DD-PBE0 on HSE06 geometries run on sapphire (Al₂O₃), Ta in an interstitial position, charge +1, spin 1, about S6 symmetry, nucleus: Al with 6 O at 1.79 to 2.23 Å, 2.3 Å from the atom with the most spin, mean of 2 alike (remark: the isotropic part lacks core polarization) finished: isotropic hyperfine parameter a for ²⁷Al = -27.1 MHz, ²⁷Al anisotropic hyperfine constant b (A∥ = a + 2b) = 0.29 MHz
PBEsol on HSE06 geometries run on cubic Y₂O₃, N–vacancy complex (N(O)–V(Y)), charge 0, spin 1, on the Y site with 6 O at a mean 2.28 Å, about C1 symmetry, nucleus: O with 4 Y at 2.29 to 2.31 Å, 3.71 Å from the atom with the most spin (remark: the sign means little, as η is near 1) finished: ¹⁷O C_Q = 0.86 MHz
r2SCAN run on low-density non-crystalline InGaZnO₄ (mass density 4.75 g/cm³), O atom (bonded to 2 In and 1 Ga; to 2 In, 1 Ga and 1 Zn without the defect; 2.77 Å from the defect) at an O vacancy holding one H (charge -1; as H on metal; the missing O was bonded to 2 In, 1 Ga and 1 Zn; nearest metals In at 1.7 Å, Ga at 2.0 Å, In at 2.4 Å, Zn at 2.7 Å and Zn at 3.4 Å) (remark: such values missed their lab check; a learned potential made the glass; it may ionize in a larger cell; metals trap two of the electrons, and in HSE06 such forms are almost never as stable as charge +1) finished: ¹⁷O quadrupole coupling constant (C_Q) = 3.40 MHz, η (EFG) = 0.64
r2SCAN run on NiSi [Pnma], As_Si–N_Ni pair with N off-center, MnP type structure, 96-site supercell finished: distance between the arsenic and nitrogen atoms in the most energetically favorable arrangement found = 3.14 Å
DD-r2SCAN run on anatase TiO₂ [I4₁/amd], Al–Y complex (Al(Ti)–Y(Ti)), in its lowest form at each charge (remark: not checked against measurements) finished: relaxation volume at charge -2, Fermi level at the top of the valence band = 12.3 Å^3, trace of the relaxation volume tensor for q = -2, E_F at the CBM = 12.8 Å^3, biaxial strain coefficient of the formation energy ((001) plane, tensile strain positive) in charge state -2, Fermi energy at the valence-band maximum = -209 meV/%, strain derivative of the defect formation energy for uniaxial stress along [100] (tensile strain positive), charge state -2, E_F at the VBM, minimum over defect orientations = -88 meV/%, strain coefficient of the formation energy (tension positive) for uniaxial loading along [100] with free lateral relaxation, most positive over orientations, charge -2, Fermi level at E_V = -79 meV/%
HSE06-D3(BJ) run on α-quartz SiO₂(10-10), vicinal silanol density 7.6 nm⁻², band of the antisymmetric C-H stretch of CH3 bonded to Si (6 modes per cell) at the reacting site after the step O-H* + SiMe3(NMe2) → O-SiMe3* + HNMe2, 1.3 nm² cell (remark: not checked against measurements; the product may have lower forms) finished: IR intensity per cell with the field normal to the surface = 7.2 km/mol
DD-r2SCAN run on monoclinic ZrO₂ [P2₁/c], vanadium atom occupying a Zr lattice site, net spin 2 μB at charge -1 and 3 μB at charge -2 finished: mass-weighted atomic displacement between the relaxed -1 and -2 charge states = 2.09 amu^½ Å, largest atomic displacement between the -1 and -2 charge states = 0.22 Å
r2SCAN on HSE06 geometries run on c-Si, S–Sn complex (S(Si)–Sn(Si)), charge +1, spin 1/2, about C3v symmetry, nucleus: Si with 3 Si at 2.34 to 2.35 Å and 1 S at 2.41 Å, with the most spin, mean of 3 alike (remark: probably depends on the cell's size; the isotropic part lacks core polarization) finished: ²⁹Si isotropic hyperfine coupling constant = -39.9 MHz, ²⁹Si anisotropic HFCC A_aniso (A∥ = A_iso + 2A_aniso) = -13.1 MHz
ωB97X-D3(BJ) run on gas-phase protonolysis ZnCl₂ + (CH₃)₃CNH₂ → Zn((CH₃)₃CNH)Cl + HCl finished: new Zn–N bond length in the first product = 1.80 Å, Zn–N Mayer bond order in the first product (new bond) = 1.06, Hirshfeld charge of Zn in the first product = 0.52 e, H-Cl bond length in the second product (bond formed by the reaction) = 1.28 Å, H–Cl Mayer bond order in the second product (new bond) = 0.99
rev-vdW-DF2 run on HCOO adsorbed on a (111) iridium surface already carrying 3.1 acetylacetonate groups per square nanometer, 1.61 nm² cell, acac: acetylacetonate (remark: the layer has a lower arrangement that the search missed; the search may have missed a lower arrangement of the layer) finished: q_ads (Bader) = -0.56 e, change in work function due to adsorption = -0.09 eV, highest unscaled harmonic adsorbate frequency ω_max = 2911 1/cm
LDA on r2SCAN+rVV10 geometries run on substrate-free Hf₀.₅Zr₀.₅O₂ film 6 cation layers thick, cut parallel to the (111) plane of the monoclinic P21/c crystal, Hf and Zr in alternate planes, bare, doped with 2 Gd for Hf and 1 O vacancy per 49 Å² cell, dopants in the middle layers (remark: not checked against measurements) finished: E_sol vs. Gd₂O₃ (bixbyite, consumed) and HfO₂ (monoclinic, released) = 0.635 eV per Gd, abs. change in face-to-face E_vac offset (doped vs. undoped) = 0.24 eV
PBE0-D3(BJ)/SMD//B3LYP-D4 run on HOCl + SiH₃(GeH₃) reaction yielding HCl + GeH₂(OH)(SiH₃) in water, undissociated molecules at 1 mol/L in pure water, no explicit solvent (remark: checked against only a few measurements) finished: reaction free energy at 25 °C = -262.6 kJ mol⁻¹